With HSE06//r2SCAN+rVV10, we obtain for the removal of one surface atom as SiF(g) on 4H-SiC(000-1), with one H on each top C atom, after replacing 6.1 H per nm² by F (0.98 nm² cell) (remark: not checked against measurements; a rebuilt layer, which a real surface needn't reach; an upper bound; on the hexagonally stacked one of this polytype's two terraces) a removal energy (at the easiest site found, with any ligands taken from the surface) of 8.75 eV.